* WMoSSe3 [P3m1], +2% uniaxial strain along [11-20], other dimensions held: DFT-LDA hole effective mass (harmonic mean over directions) 0.775 m₀
* tetragonal Fe6CoPtNi2 [P4mm, no. 99]: WC DOS near E_F (about ±0.2 eV) 0.935 states/eV per atom, spin polarization near E_F -38.94 %, max. atomic spin moment m_s 2.714 μB
* cubic Li2RhIn [F-43m, no. 216], external pressure of 5 GPa: DFT (PBE) atomic volume 15.1 Å³ per atom
* monoclinic Ga3As2N [Cc, no. 9], in the unit cell of Ga3P2N: DFT (PBEsol) hole effective mass (harmonic mean over directions) 0.417 m₀
* rhombohedral BiCr2SbO6 [R3, no. 146]: r2SCAN meta-GGA max. atomic spin moment m_s 2.880 μB
* trigonal Ga2AlP3 [P-3m1, no. 164]: PET-OMat-S (machine-learned potential) formation energy -0.11 eV/atom
* Mo2SeS3, 2D form, uniaxial ε = +0.8% along the shortest lattice translation: PW91 ionisation energy 5.78 eV
* In2PAs [R3m], +3% biaxial strain in the (0001) plane, other dimensions held: PET-OMat-S (machine-learned potential) energy relative to the unstrained structure 19.15 meV atom⁻¹, average of the two in-plane principal stresses (tension taken as positive) 3.366 GPa
* hcp Sn [P63/mmc, no. 194]: r2SCAN meta-GGA (remark: doubtful) Fermi velocity averaged over the Fermi surface 13.59 10⁵ m/s
* monoclinic WNbS3Se [Cm, no. 8]: DFT-LDA theoretical bandgap energy 0.00 eV
* monoclinic Zn2GaAl3O8 [Cm, no. 8], -0.75% biaxial strain parallel to (001): DFT (PBE) unit-cell parameter a 17.22 angstrom, b-axis length 3.095 angstrom, unit-cell parameter c 5.444 angstrom, theoretical density 4.709 g/cm³, average nearest-neighbor distance 1.919 angstrom, minimum distance from Al to its nearest neighbors 1.759 angstrom
* tetragonal Co2GaAl [P4/mmm, no. 123]: MACE-MPA-0 (machine-learned potential) atomic volume 11.8 Å³ per atom